| formula | case | theory | remark | mean out-of-plane polar cation-anion offset in the bulk [Å] |
|---|---|---|---|---|
| wurtzite-phase AlN(0001) layer between two platinum (111) contacts held at the same potential | 8 cation planes thick, fcc Pt strained to fit the film, single domain, with 1/3 O added for each outermost cation at its top interface, polarized away from the top interface | r²SCAN+rVV10 | not checked against measurements | 0.59 |